Simulation summary

SnIn2Pd4Ca (space group R-3m, no. 166), neutral In-on-Pd antisite (14-fold site), 32-atom cell, from the pure elements by r²SCAN+SOC (remark: doubtful: it includes the strain energy of another functional's geometry) => formation energy 1.84 eV
Mo5RuIrAl (space group Pmm2), neutral Mo vacancy (site 1 of 3), 32-atom cell, from the pure elements by HSE06 hybrid DFT (remark: doubtful: it includes the strain energy of another functional's geometry) => formation energy 3.42 eV
PtIr7 (space group Fm-3m, no. 225), neutral Ir monovacancy (next to 10 Ir and 2 Pt), 32-atom cell, Ir-rich by DFT-LDA => formation energy 1.55 eV
SnSi5C6 (space group P-4m2, no. 115), neutral H interstitial, 48-atom cell, from the pure elements by r2SCAN meta-GGA => formation energy 2.28 eV
SnTi2Ba3O9 (space group Cmm2, no. 35), neutral Sn-on-Ti antisite, 30-atom cell, from the pure elements by PET-OMat-S (machine-learned potential) => formation energy 4.68 eV
In5Al2Sb7 (space group P1), neutral In vacancy (site 3 of 3), 42-atom cell, from the pure elements by SCAN+rVV10 (remark: doubtful: it includes the strain energy of another functional's geometry) => formation energy 2.79 eV
Mo2W5Nb (space group I4/mmm, no. 139), neutral W monovacancy (next to 8 W), 32-atom cell, from the pure elements by r2SCAN meta-GGA (remark: doubtful) => formation energy 4.38 eV
Pd5Au2Cu (space group Pbam), neutral Pd vacancy (site 3 of 3), 32-atom cell, from the pure elements by optPBE-vdW (remark: doubtful: it includes the strain energy of another functional's geometry) => formation energy 0.87 eV
In5Ga3Se5S3 (space group P3m1), neutral Ga vacancy (site 1 of 3), 48-atom cell, from the pure elements by SevenNet-0+D3(BJ) (machine-learned potential) => formation energy 1.53 eV
AuK5O2Te (space group P4/mmm, no. 123), neutral K monovacancy (10-fold site), 36-atom cell, from the pure elements by DFT (PBEsol) => formation energy 2.16 eV
CuTaGe2 (space group P4/nmm, no. 129), neutral B interstitial, 32-atom cell, from the pure elements by r2SCAN meta-GGA => formation energy 2.32 eV
Sn12AuPd6 (space group R-3, no. 148), neutral native Au interstitial, 38-atom cell, from the pure elements by DFT-LDA (remark: doubtful: it includes the strain energy of another functional's geometry) => formation energy -1.39 eV
Mo5Nb (space group C2/m, no. 12), neutral Mo-on-Nb antisite, 36-atom cell, Nb-rich by r²SCAN+SOC (remark: doubtful: it includes the strain energy of another functional's geometry) => formation energy 0.31 eV
SnCd3S4 (space group P4/mmm, no. 123), neutral S monovacancy (next to 5 Cd and 1 Sn), 32-atom cell, from the pure elements by DFT (PBEsol) => formation energy 2.38 eV
Y6Sb2As3Te (space group P-1, no. 2), neutral Sb-on-As antisite (site 1 of 2), 36-atom cell, from the pure elements by MACE-MPA-0 (machine-learned potential) => formation energy 0.97 eV
ZrHf5C3N3 (space group Amm2, no. 38), neutral C-on-N antisite (next to 5 Hf and 1 Zr), 24-atom cell, from the pure elements by DFT (PBEsol) => formation energy 1.73 eV
Ni2Pt2W (space group C2/m, no. 12), neutral H interstitial, 30-atom cell, from the pure elements by AM05 (remark: doubtful: it includes the strain energy of another functional's geometry) => formation energy 0.08 eV
AlInCaS4 (space group Cmcm, no. 63), neutral Ca-on-In antisite, 28-atom cell, from the pure elements by PET-OMat-S (machine-learned potential) (remark: doubtful) => formation energy -1.60 eV
Au3Pd12Sb (space group P4/mmm, no. 123), neutral Au monovacancy (site 1 of 2), 32-atom cell, from the pure elements by SevenNet-l3i5 (machine-learned potential) => formation energy 1.39 eV
SnGaMg14 (space group P-6m2, no. 187), neutral Ga-on-Mg antisite (next to 12 Mg), 32-atom cell, from the pure elements by HSE06 hybrid DFT (remark: doubtful: it includes the strain energy of another functional's geometry) => formation energy -0.40 eV
PdCo3Ti4 (space group R-3m, no. 166), neutral Co-on-Pd antisite, 32-atom cell, from the pure elements by r2SCAN meta-GGA => formation energy -0.15 eV
RhCrHf2 (space group P4/mmm, no. 123), neutral Cr monovacancy, 32-atom cell, from the pure elements by r²SCAN+rVV10 => formation energy 1.30 eV
AlGaRu4Sc2 (space group P4/mmm, no. 123), neutral Ru-on-Sc antisite (site 1 of 2), 32-atom cell, from the pure elements by PET-OMat-S (machine-learned potential) => formation energy 1.22 eV
HfSnPtSe6, neutral Se-on-Pt antisite in a sheet, 36-atom cell, from the pure elements by rev-vdW-DF2 (remark: doubtful: it includes the strain energy of another functional's geometry) => formation energy 1.41 eV